First-principles data

Formula & Case & Theory & Remark & Result \\
\hline
wurtzite GaN with Er on 4.17% of the cation sites & stress-free, one quasi-random Ga46Er2N48 cell, uniform polarization reversal through the layered hexagonal structure & HSE06 on r²SCAN+rVV10 geometries & 4f levels left out & computed E$_{g}$ (at the transition state) 2.65 eV \\
t-ZrO$_{2}$:Ba (P42/nmc) with 3.12% Ba on the cation sublattice and 1.56% charge-compensating V_O on the O sublattice & Zr$_{31}$BaO$_{63}$ SQS supercell, one configuration, matched to the polar phase's (111) plane at +3% biaxial strain, own lowest-energy orientation & r²SCAN+rVV10 & not checked against measurements; the tetragonal cell is distorted, and is tetragonal only on average & computed E$_{g}$ (counting any defect levels) 4.13 eV \\
La,Y-codoped polar orthorhombic (Pca2_1) Hf$_{0.5}$Zr$_{0.5}$O$_{2}$ with La on 6.25% and Y on 6.25% of the cation sites and compensating vacancies on 3.12% of the O sites & fully relaxed, single Hf$_{14}$Zr$_{14}$La$_{2}$Y$_{2}$O$_{62}$ SQS & HSE06 on r²SCAN+rVV10 geometries & not checked against measurements & computed E$_{g}$ (counting any defect levels) 5.36 eV \\
polar orthorhombic (Pca21) HfO2 with uncompensated vacancies on 3.12% of the O sites & (111) film at 0% biaxial strain, Hf32O62 cell & HSE06 on r²SCAN+rVV10 geometries & not checked against measurements & computed E$_{g}$ (counting any defect levels) 2.17 eV \\
polar orthorhombic (Pca21) Hf0.5Zr0.5O2 with Y on 6.25% of the cation sites and compensating vacancies on 1.56% of the O sites & (001) film at +3% biaxial strain, one quasi-random Hf15Zr15Y2O63 cell, uniform polarization reversal with oxygen crossing the cation planes, through Pbcm & HSE06 on r²SCAN+rVV10 geometries & - & computed E$_{g}$ (at the transition state) 4.52 eV \\
perovskite SrTiO$_{3}$ with 1 Ga and 1 Nb both substituting for Ti per 8 formula units & energetically preferred among sampled configurations, mechanically free, P1 structure & r²SCAN+rVV10 & not checked against measurements & computed E$_{g}$ 2.39 eV \\
antiparallel bilayer of WS2 in AbA CbC stacking & site letters run upward through the stack, cations lowercase and anions uppercase & LDA & not checked against measurements & computed E$_{g}$ 1.45 eV \\
Ti-doped orthorhombic Pbcn Hf$_{0.5}$Zr$_{0.5}$O$_{2}$ with 37.5% of cation sites doped & fully relaxed, single Ti$_{12}$Hf$_{10}$Zr$_{10}$O$_{64}$ SQS & HSE06 on r²SCAN+rVV10 geometries & not checked against measurements & computed E$_{g}$ (counting any defect levels) 4.66 eV \\
polar orthorhombic (Pca21) Hf$_{0.5}$Zr$_{0.5}$O$_{2}$ with Ce on 6.25% of the cation sites & uniform cation-plane-crossing switching path through Pbcm (oxygen crosses), (001) film, ε$_{biax}$ = -3%, one quasirandom Hf$_{15}$Zr$_{15}$Ce$_{2}$O$_{64}$ cell & HSE06 on r²SCAN+rVV10 geometries & - & computed E$_{g}$ (at the transition state) 3.98 eV \\
zinc blende GaN doped with 4.17% Y on the cation sites & fully relaxed, single Ga$_{46}$Y$_{2}$N$_{48}$ SQS & LDA & the same calculation in HSE06 missed its lab check & computed E$_{g}$ (counting any defect levels) 1.98 eV \\
t-phase Hf$_{0.5}$Zr$_{0.5}$O$_{2}$ (space group P42/nmc) with 12.5 cation% Ga and 12.5 cation% Ta & fully relaxed, single Hf$_{12}$Zr$_{12}$Ga$_{4}$Ta$_{4}$O$_{64}$ SQS & HSE06 & not checked against measurements; the tetragonal cell is distorted, and is tetragonal only on average & computed E$_{g}$ (counting any defect levels) 5.53 eV \\
anatase TiO2 with 1 Ge for Ti in 8 formula units & stress-free, space group P-42m & r²SCAN+rVV10 & not checked against measurements & computed E$_{g}$ 2.44 eV \\
Li+Sc co-substituted rocksalt ZnO (cation-site fractions: 25% Li, 25% Sc) & fully relaxed, single Zn$_{24}$Li$_{12}$Sc$_{12}$O$_{48}$ SQS & r²SCAN+rVV10 & the same calculation in HSE06 missed its lab check & computed E$_{g}$ (counting any defect levels) 3.22 eV \\
Ga-doped monoclinic ZrO$_{2}$ (P21/c) with Ga on 6.25% of cation sites and charge-compensating vacancies on 1.56% of O sites & Zr$_{30}$Ga$_{2}$O$_{63}$ SQS supercell, one configuration, matched to the polar phase's (001) plane at -2% biaxial strain, own lowest-energy orientation & HSE06 on r²SCAN+rVV10 geometries & not checked against measurements & computed E$_{g}$ (counting any defect levels) 5.19 eV \\
cubic zinc-blende GaN with 16.7% of the cations substituted by Mg and 16.7% by Hf & fully relaxed, single Ga$_{32}$Mg$_{8}$Hf$_{8}$N$_{48}$ SQS & HSE06 on r²SCAN+rVV10 geometries & this method missed its lab check & computed E$_{g}$ (counting any defect levels) 3.11 eV \\
monolayer GeS (SnS type) & +4% uniaxial armchair strain, no in-plane Poisson relaxation, optimization started from the polar phase & r²SCAN+rVV10 & not checked against measurements & computed E$_{g}$ 2.07 eV \\
Y-substituted wurtzite GaN (16.7% cation-site substitution) & (0001) thin film under +1% biaxial strain, one quasirandom Ga$_{40}$Y$_{8}$N$_{48}$ supercell & LDA & the same calculation in HSE06 missed its lab check & computed E$_{g}$ (counting any defect levels) 1.96 eV \\
t-HfO$_{2}$:Mg (P42/nmc) with 6.25% Mg on the cation sublattice and 3.12% charge-compensating V_O on the O sublattice & Hf$_{30}$Mg$_{2}$O$_{62}$ SQS supercell, one configuration, matched to the polar phase's (111) plane at +2% biaxial strain, own lowest-energy orientation & HSE06 on r²SCAN+rVV10 geometries & not checked against measurements; the tetragonal cell is distorted, and is tetragonal only on average & computed E$_{g}$ (counting any defect levels) 5.84 eV \\
3-layer stack of H-MoTe2 in AbA BcB CbC stacking & site letters run upward through the stack, cations lowercase and anions uppercase & HSE06 on r²SCAN+rVV10 geometries & not checked against measurements & computed E$_{g}$ 1.39 eV \\
P42/nmc tetragonal HfO$_{2}$ containing 6.25% titanium on the metal sites & Hf$_{30}$Ti$_{2}$O$_{64}$ SQS supercell, one configuration, matched to the polar phase's (001) plane at -3% biaxial strain, own lowest-energy orientation & HSE06 on r²SCAN+rVV10 geometries & not checked against measurements; the tetragonal cell is distorted, and is tetragonal only on average & computed E$_{g}$ (counting any defect levels) 5.22 eV \\
P42/nmc tetragonal modification of ZrO$_{2}$ & epitaxially strained to the (011) plane of the polar phase at 0% biaxial strain, in its own lowest-energy orientation & LDA & not checked against measurements & computed E$_{g}$ 4.07 eV \\
polar orthorhombic (Pca21) HfO2 with Pb on 9.38% of the cation sites and compensating vacancies on 4.69% of the O sites & stress-free, one quasi-random Hf29Pb3O61 cell & PBEsol & not checked against measurements & computed E$_{g}$ (counting any defect levels) 2.85 eV \\
(31$\bar{4}$0) 180° domain wall in wurtzite InN & stepped IDB* (a kink each 3½ cells), propagating through movement of those kinks, under +2% c-plane biaxial strain & HSE06 on r²SCAN+rVV10 geometries & not checked against measurements; small changes of the gap are unreliable & computed E$_{g}$ (of a single domain, on the supercell's k-mesh) 0.62 eV; computed E$_{g}$ (with the walls, on the supercell's k-mesh) 0.64 eV; E$_{VBM}$ − E$_{VBM}$(single domain) 0.00 eV; CBM shift with respect to the single domain 0.02 eV \\
Nd-substituted wurtzite GaN (8.33% cation-site substitution) & fully relaxed, single Ga$_{44}$Nd$_{4}$N$_{48}$ SQS & HSE06 & this method missed its lab check; 4f levels left out & computed E$_{g}$ (counting any defect levels) 2.98 eV \\
Mg-substituted wurtzite ZnO (16.7% cation-site substitution) & (0001) thin film under 0% biaxial strain, one quasirandom Zn$_{40}$Mg$_{8}$O$_{48}$ supercell & HSE06 on r²SCAN+rVV10 geometries & this method missed its lab check & computed E$_{g}$ (counting any defect levels) 2.96 eV \\
polar orthorhombic (Pca21) Hf$_{0.5}$Zr$_{0.5}$O$_{2}$ with Lu on 12.5% of the cation sites and compensating vacancies on 3.12% of the O sites & cell relaxed to zero stress, single Hf$_{14}$Zr$_{14}$Lu$_{4}$O$_{62}$ SQS, lowest-energy polarization inversion path found with no imposed uniformity, 32 f.u. & HSE06 on r²SCAN+rVV10 geometries & - & computed E$_{g}$ (at the transition state) 5.37 eV \\
Y,F-codoped monoclinic ZrO$_{2}$ (P21/c) with Y on 3.12% of cation sites and F on 1.56% of anion sites & fully relaxed, single Zr$_{31}$YO$_{63}$F SQS & HSE06 on r²SCAN+rVV10 geometries & not checked against measurements & computed E$_{g}$ (counting any defect levels) 5.25 eV \\
Al,Si-codoped t-ZrO$_{2}$ (P42/nmc) with 12.5% Al and 6.25% Si on the cation sublattice and 3.12% of O sites vacant for charge compensation & fully relaxed, single Zr$_{26}$Al$_{4}$Si$_{2}$O$_{62}$ SQS & LDA & not checked against measurements & computed E$_{g}$ (counting any defect levels) 3.79 eV \\
tetragonal (P42/nmc) Hf0.75Zr0.25O2 with uncompensated vacancies on 4.69% of the O sites & stress-free, one quasi-random Hf24Zr8O61 cell & PBEsol & not checked against measurements & computed E$_{g}$ (counting any defect levels) 0.82 eV \\
wurtzite ZnO alloyed with Li and In at 25% and 25% of the cation sites, respectively & fully relaxed, single Zn$_{24}$Li$_{12}$In$_{12}$O$_{48}$ SQS & PBEsol & the same calculation in HSE06 missed its lab check & computed E$_{g}$ (counting any defect levels) 0.52 eV \\
tetragonal (P42/nmc) ZrO2 with Ce on 6.25% of the cation sites & clamped to the polar phase's (001) plane at -3% biaxial strain, in its own lowest orientation, one quasi-random Zr30Ce2O64 cell & HSE06 on r²SCAN+rVV10 geometries & not checked against measurements & computed E$_{g}$ (counting any defect levels) 4.33 eV \\
rock-salt MgO with 3 Be for Mg in 16 formula units & lowest arrangement found, stress-free, space group Cm & LDA & not checked against measurements & computed E$_{g}$ 4.74 eV \\